When the aqueous HF + H3O⁺ etch step on an oxidized Ge nitride surface (cluster GeF3-NH2, Ge-N bond broken) (1 M pre-complexed etchant, +3 explicit H2O, associative route) is calculated with ωB97M-V/SMD//B3LYP-D4 (remark: this method missed its lab check), the Gibbs free energy of TS4 (Ge–N cleavage and H transfer) relative to the separated reactants at 25 °C is 4.7 kJ mol⁻¹ and the product-complex free energy at 25 °C, referenced to the free reactants is -118.9 kJ mol⁻¹.